Computed values

With r²SCAN+SOC, we obtain for a HfAu4Ga(100) slab [#65] (4.9 Å film) (remark: doubtful: it includes the strain energy of another functional's geometry) a surface energy of 1.0 J/m².

With HSE06, we obtain for the (10-10) surface of Zn6S5Se [P31m] (11.4 Å film) a surface energy of 0.4 J/m².

Calculations on a MoPt2SiGe2(110) slab [#26] (9.9 Å film) with HSE06 (remark: doubtful: it includes the strain energy of another functional's geometry) yield a surface energy of 1.9 J/m².

With r²SCAN, we obtain for a MgLaZn2In(100) slab [#119] (4.4 Å film) a surface energy of 1.1 J/m².